First-principles data

[GW (G0W0@r2SCAN)] K4CuAgSbBi in Cm, +1.5% uniaxial strain along [001]: computed bandgap energy = 1.7 eV
[HSE06] SrCu4Sb4 in I4/m, on the lattice of SrAu4Sb4: computed bandgap energy = 0.0 eV
[AM05] MgZrRuRh in F-43m: computed bandgap energy = 0.0 eV
[r2SCAN] NiIrCu6 in P4/mmm, +2% biaxial strain in the (001) plane: computed bandgap energy = 0.0 eV